Computed values

PBE0-D4//rev-vdW-DF2 gives solid Sc(C5HMe4)3 (C5HMe4 has SMILES Cc1c(C)c(C)[cH-]c1C) (molecular solid in R-3, primitive cell of 2 formula units, assumed to pack like the corresponding lutetium compound) (remark: the same calculation in rev-vdW-DF2 missed its lab check on differences between like compounds) a sublimation energy excluding zero-point and thermal contributions of 121.3 kJ/mol, a solid-to-gas enthalpy change at 298 K of 116.1 kJ/mol and a change in D4 dispersion energy on sublimation (static, gas minus crystal) of 144.2 kJ/mol. rev-vdW-DF2 gives solid Al2Ni(acac)4(OiPr)4 (molecular crystal, space group Ccce, 2 formula units per primitive cell) (remark: this method missed its lab check on differences between like compounds; this functional's sublimation energies depend on the pseudopotentials) a sublimation energy excluding zero-point and thermal contributions of 192.9 kJ/mol, a solid-to-gas enthalpy change at 298 K of 190.6 kJ/mol, an E_coh (relative to isolated molecules at the in-crystal geometry) of 200.9 kJ/mol and an energy change on relaxing an isolated molecule from its crystal geometry of -8.1 kJ/mol. r2SCAN+rVV10//rev-vdW-DF2 predicts that solid La(ptac)3(bipy) (molecular solid in P-1, primitive cell of 2 formula units, assumed to pack like the corresponding cerium compound) (remark: the same calculation in rev-vdW-DF2 missed its lab check on differences between like compounds) has a sublimation energy excluding zero-point and thermal contributions of 229.4 kJ/mol and a Δ_subH at 298 K (approximated by static Δ_subE − 2RT) of 224.5 kJ/mol. r2SCAN+rVV10//rev-vdW-DF2 predicts that solid Y(phen)(acac)3 (molecular solid in P21/c, primitive cell of 4 formula units, assumed to pack like the corresponding erbium compound) (remark: the same calculation in rev-vdW-DF2 missed its lab check on differences between like compounds) has a sublimation energy excluding zero-point and thermal contributions of 202.5 kJ/mol and a Δ_subH at 298 K (approximated by static Δ_subE − 2RT) of 197.5 kJ/mol. r2SCAN+rVV10//rev-vdW-DF2 predicts that solid Ni(C9H21Si2)2 (C9H21Si2 has SMILES C[Si](C)(C)C=C[CH-][Si](C)(C)C) (molecular crystal, space group P-1) (remark: the same calculation in rev-vdW-DF2 missed its lab check on differences between like compounds) has a sublimation energy excluding zero-point and thermal contributions of 122.7 kJ/mol and a solid-to-gas enthalpy change at 298 K of 119.6 kJ/mol. r2SCAN+rVV10//rev-vdW-DF2 gives the sublimation 2 Dy(C5H5)2Cl(s) → Dy2C20Cl2H20(g) (chain structure, space group P212121, 4 formula units per primitive cell) (remark: the same calculation in rev-vdW-DF2 missed its lab check on differences between like compounds) a sublimation energy excluding zero-point and thermal contributions of 156.6 kJ/mol and a solid-to-gas enthalpy change at 298 K of 150.4 kJ/mol. rev-vdW-DF2 predicts that solid Mo(C11H19N2)2(NtBu)Cl2 (C11H19N2 has SMILES CC(C)(C)c1cc(C(C)(C)C)[n-]n1) (crystalline molecular solid, P21/c, 4 formula units per primitive unit cell, crystallographic disorder removed in the model) (remark: this method missed its lab check on differences between like compounds; this functional's sublimation energies depend on the pseudopotentials) has a sublimation energy excluding zero-point and thermal contributions of 168.1 kJ/mol, a Δ_subH at 298 K (approximated by static Δ_subE − 2RT) of 163.1 kJ/mol, an E_coh (relative to isolated molecules at the in-crystal geometry) of 179.3 kJ/mol and an energy change on relaxing an isolated molecule from its crystal geometry of -11.2 kJ/mol. rev-vdW-DF2 predicts that solid Fe(C9H14P)(C5H5) (C9H14P has SMILES CC(C)(C)[PH+]=C1C=CC=C1) (crystalline molecular solid of P212121 symmetry, 4 formula units per primitive unit cell) (remark: this method missed its lab check on differences between like compounds; this functional's sublimation energies depend on the pseudopotentials) has a sublimation energy excluding zero-point and thermal contributions of 108.1 kJ/mol, a solid-to-gas enthalpy change at 298 K of 103.1 kJ/mol, an E_coh (relative to isolated molecules at the in-crystal geometry) of 109.6 kJ/mol and an energy change on relaxing an isolated molecule from its crystal geometry of -1.5 kJ/mol. r2SCAN+rVV10//rev-vdW-DF2 gives the sublimation Hf2(C8H20N2Si)4(s) → Hf2(C8H20N2Si)4(g) (C8H20N2Si has SMILES CC(C)[N-][Si](C)(C)[N-]C(C)C) (molecular solid in P21/c, primitive cell of 4 formula units, assumed to pack like the corresponding zirconium compound) (remark: the same calculation in rev-vdW-DF2 missed its lab check on differences between like compounds) a sublimation energy excluding zero-point and thermal contributions of 199.0 kJ/mol and a Δ_subH at 298 K (approximated by static Δ_subE − 2RT) of 194.0 kJ/mol. rev-vdW-DF2 gives solid Os(C12H13)(C5Me5) (C12H13 has SMILES CC1(C)C=CC=C2C=CC=C[C-]21) (molecular solid in P21/c, primitive cell of 4 formula units, assumed to pack like the corresponding ruthenium compound) (remark: this method missed its lab check on differences between like compounds; this functional's sublimation energies depend on the pseudopotentials) a sublimation energy excluding zero-point and thermal contributions of 116.1 kJ/mol, a Δ_subH at 298 K (approximated by static Δ_subE − 2RT) of 111.1 kJ/mol, an E_coh (relative to isolated molecules at the in-crystal geometry) of 120.2 kJ/mol and an energy change on relaxing an isolated molecule from its crystal geometry of -4.2 kJ/mol. PBE0-D4//rev-vdW-DF2 predicts that solid Cr(C17H23)2 (C17H23 has SMILES CC(C)(C)c1c[c-](C(C)(C)C)c2ccccc12) (molecular crystal, space group P21/c, 4 formula units per primitive cell) (remark: the same calculation in rev-vdW-DF2 missed its lab check on differences between like compounds) has a sublimation energy excluding zero-point and thermal contributions of 136.5 kJ/mol, a Δ_subH at 298 K (approximated by static Δ_subE − 2RT) of 131.6 kJ/mol and a change in D4 dispersion energy on sublimation (static, gas minus crystal) of 164.5 kJ/mol. r2SCAN-D4//rev-vdW-DF2 predicts that solid Cu(hfac)2(C5H6N2) (C5H6N2 has SMILES Cc1ccncn1) (crystal of discrete molecules packed in I41/a, 8 f.u. in the primitive cell) (remark: the same calculation in rev-vdW-DF2 missed its lab check on differences between like compounds) has a sublimation energy excluding zero-point and thermal contributions of 146.8 kJ/mol, a Δ_subH at 298 K (approximated by static Δ_subE − 2RT) of 141.8 kJ/mol and a change in D4 dispersion energy on sublimation (static, gas minus crystal) of 79.7 kJ/mol. r2SCAN-D4//rev-vdW-DF2 gives solid Cr(C11H14)(CO)3 (C11H14 has SMILES CC1Cc2ccccc2C1C) (crystalline molecular solid of P212121 symmetry, 4 formula units per primitive unit cell) (remark: the same calculation in rev-vdW-DF2 missed its lab check on differences between like compounds) a sublimation energy excluding zero-point and thermal contributions of 106.9 kJ/mol, a solid-to-gas enthalpy change at 298 K of 101.1 kJ/mol and a change in D4 dispersion energy on sublimation (static, gas minus crystal) of 59.0 kJ/mol. r2SCAN-D4//rev-vdW-DF2 gives the sublimation Ta2(C3H9NSi)2(NMe2)6(s) → Ta2(C3H9NSi)2(NMe2)6(g) (C3H9NSi has SMILES C[Si](C)(C)[N-2]) (crystal of discrete molecules packed in P-1, 6 f.u. in the primitive cell) (remark: the same calculation in rev-vdW-DF2 missed its lab check on differences between like compounds) a sublimation energy excluding zero-point and thermal contributions of 121.1 kJ/mol, a Δ_subH at 298 K (approximated by static Δ_subE − 2RT) of 116.2 kJ/mol and a change in D4 dispersion energy on sublimation (static, gas minus crystal) of 88.0 kJ/mol. r2SCAN+rVV10//rev-vdW-DF2 predicts that solid Cr(C8H11N)(CO)3 (C8H11N has SMILES CN(C)c1ccccc1) (crystal of discrete molecules packed in P-1, 4 f.u. in the primitive cell) (remark: the same calculation in rev-vdW-DF2 missed its lab check on differences between like compounds) has a sublimation energy excluding zero-point and thermal contributions of 129.7 kJ/mol and a solid-to-gas enthalpy change at 298 K of 123.5 kJ/mol. r2SCAN+rVV10//rev-vdW-DF2 predicts that solid Cr(C9H10O)(CO)3 (C9H10O has SMILES CC1COc2ccccc21) (crystal of discrete molecules packed in C2/c, 8 f.u. in the primitive cell) (remark: the same calculation in rev-vdW-DF2 missed its lab check on differences between like compounds) has a sublimation energy excluding zero-point and thermal contributions of 119.7 kJ/mol and a Δ_subH at 298 K (approximated by static Δ_subE − 2RT) of 114.8 kJ/mol. r2SCAN-D4//rev-vdW-DF2 predicts that solid Fe(C17H29)(C13H19) (C17H29 has SMILES CC(C)(C)c1cc(C(C)(C)C)[c-](C(C)(C)C)c1, C13H19 has SMILES C=C(C)[CH-]C1=CCC2CC1C2(C)C) (crystalline molecular solid of P212121 symmetry, 4 formula units per primitive unit cell) (remark: the same calculation in rev-vdW-DF2 missed its lab check on differences between like compounds) has a sublimation energy excluding zero-point and thermal contributions of 118.6 kJ/mol, a Δ_subH at 298 K (approximated by static Δ_subE − 2RT) of 113.6 kJ/mol and a change in D4 dispersion energy on sublimation (static, gas minus crystal) of 92.2 kJ/mol. PBE0-D4//rev-vdW-DF2 predicts that solid Fe(C8H18N3)2(tmeda) (C8H18N3 has SMILES CC(C)(C)N=N[N-]C(C)(C)C) (crystal of discrete molecules packed in C2/c, 2 f.u. in the primitive cell) (remark: the same calculation in rev-vdW-DF2 missed its lab check on differences between like compounds) has a sublimation energy excluding zero-point and thermal contributions of 113.6 kJ/mol, a Δ_subH at 298 K (approximated by static Δ_subE − 2RT) of 108.6 kJ/mol and a change in D4 dispersion energy on sublimation (static, gas minus crystal) of 133.5 kJ/mol. rev-vdW-DF2 predicts that solid La(C11H20NO2)3 (C11H20NO2 has SMILES COCCN=C(C)C=C([O-])C(C)(C)C) (molecular solid in P21/c, primitive cell of 4 formula units, assumed to pack like the corresponding gadolinium compound) (remark: this method missed its lab check on differences between like compounds; this functional's sublimation energies depend on the pseudopotentials) has a sublimation energy excluding zero-point and thermal contributions of 170.4 kJ/mol, a Δ_subH at 298 K (approximated by static Δ_subE − 2RT) of 165.4 kJ/mol, an E_coh (relative to isolated molecules at the in-crystal geometry) of 192.1 kJ/mol and an energy change on relaxing an isolated molecule from its crystal geometry of -21.7 kJ/mol. PBE0-D4//rev-vdW-DF2 gives solid Y(C5H4SiMe3)3 (C5H4SiMe3 has SMILES C[Si](C)(C)c1cc[cH-]c1) (molecular crystal, space group Pbca, 8 formula units per primitive cell) (remark: the same calculation in rev-vdW-DF2 missed its lab check on differences between like compounds) a sublimation energy excluding zero-point and thermal contributions of 133.0 kJ/mol, a Δ_subH at 298 K (approximated by static Δ_subE − 2RT) of 128.0 kJ/mol and a change in D4 dispersion energy on sublimation (static, gas minus crystal) of 154.6 kJ/mol. PBE0-D4//rev-vdW-DF2 gives Fe2(CO)6(Se2)(s) (crystal of discrete molecules packed in P-1, 2 f.u. in the primitive cell) (remark: the same calculation in rev-vdW-DF2 missed its lab check on differences between like compounds) a sublimation energy excluding zero-point and thermal contributions of 94.6 kJ/mol, a solid-to-gas enthalpy change at 298 K of 90.0 kJ/mol and a change in D4 dispersion energy on sublimation (static, gas minus crystal) of 107.1 kJ/mol. r2SCAN+rVV10//rev-vdW-DF2 gives solid Ta(iPr-amd)(C5Me5)(NtBu) (crystalline molecular solid of P212121 symmetry, 4 formula units per primitive unit cell) (remark: the same calculation in rev-vdW-DF2 missed its lab check on differences between like compounds) a sublimation energy excluding zero-point and thermal contributions of 135.1 kJ/mol and a Δ_subH at 298 K (approximated by static Δ_subE − 2RT) of 130.1 kJ/mol. r2SCAN-D4//rev-vdW-DF2 gives solid W(iPr-amd)(C3H7N)Cl3 (C3H7N has SMILES CC(C)[N-2]) (molecular crystal, space group P21/c, 8 formula units per primitive cell, an ordered model of a disordered crystal) (remark: the same calculation in rev-vdW-DF2 missed its lab check on differences between like compounds) a sublimation energy excluding zero-point and thermal contributions of 114.8 kJ/mol, a Δ_subH at 298 K (approximated by static Δ_subE − 2RT) of 109.9 kJ/mol and a change in D4 dispersion energy on sublimation (static, gas minus crystal) of 66.6 kJ/mol. rev-vdW-DF2 predicts that the sublimation 1/4 K4(OSiMe3)4(s) → KC3H9OSi(g) (crystal of discrete molecules packed in F-43c, 2 f.u. in the primitive cell) (remark: this method missed its lab check on differences between like compounds; this functional's sublimation energies depend on the pseudopotentials) has a sublimation energy excluding zero-point and thermal contributions of 186.6 kJ/mol and a solid-to-gas enthalpy change at 298 K of 181.1 kJ/mol.